Simulation summary

With PBEsol (partly with r2SCAN force constants) + T-matrix and Boltzmann transport, we obtain for substitutional tungsten on the gallium site in ZnInGaO₄ in R3m (ordered structure, charge state +3, phonon-carrier scattering neglected, directionally averaged) (remark: the same calculation in r2SCAN missed its lab check on dopants that give free carriers; the defect's scattering is probably a little low; the real, disordered material conducts heat much less well) a lattice thermal conductivity at 300 K (1e17 defects/cm³) of 23.2 W/(m K), a lattice thermal conductivity at 300 K (1e18 defects/cm³) of 23.1 W/(m K), a lattice thermal conductivity at 300 K (1e19 defects/cm³) of 22.0 W/(m K), a lattice thermal conductivity at 300 K (1e20 defects/cm³) of 16.7 W/(m K) and a lattice thermal conductivity at 300 K (1e21 defects/cm³) of 8.45 W/(m K).
Calculations on a Si atom (bonded to 1 H at 1.52 Å, 1 O at 1.72 Å and 3 Si at 2.35 to 2.43 Å; bonded to the added H; 0.5 Å into the Si from the interface) at interstitial H (charge -1; 0.1 Å into the Si from the interface) in a stack of SiO₂ layer on the (110) surface of silicon with PBEsol ΔSCF on HSE06 geometries (remark: atoms' shifts narrowly missed their lab check; one small model of the interface; the frozen core made Si's shifts 12% too large in test molecules) yield a core-level Si 2p binding-energy shift (relative to the same atom without the defect) of -0.84 eV, an initial-state part of the Si 2p shift (relative to the same atom without the defect) of -0.86 eV and a final-state (screening) part of the Si 2p shift (relative to the same atom without the defect) of 0.02 eV.